First-principles data

hydrogenated amorphous silicon carbonitride (SiCN:H) with 39% H (modelled as Si36N22C28H54), reaction Si-CH3 + H2O → Si-OH + CH4 of one molecule with one Si-CH3 bond, at one 1.87 Å bond picked as typical, with the attacked Si bonded to 2 N and 2 C, and the leaving C to 3 H and 1 Si at angles of 110°, 111° and 113° to the bond
functional: PBE0-D3(BJ) on r²SCAN+rVV10 geometries
remark: the glass is a bond-switching model
calculated Γ-point band gap of the cell before the molecule is introduced: 5.67 eV
calculated Γ–Γ gap of the periodic cell at the reactant-complex geometry: 5.68 eV
calculated transition-state band gap at Γ: 5.67 eV
calculated Γ-point band gap of the product supercell: 5.67 eV

non-crystalline Nb2O5, reaction Nb-O + H2O → Nb-OH + H-O of one molecule with one Nb-O bond, scission of a representative 2 Å bond, with 6 O around the attacked niobium and 2 Nb subtending 163° at the leaving oxygen
functional: PBE0-D3(BJ) on r²SCAN+rVV10 geometries
remark: a learned potential made the glass
calculated Γ-point band gap of the cell before the molecule is introduced: 5.09 eV
calculated Γ–Γ gap of the periodic cell at the reactant-complex geometry: 5.08 eV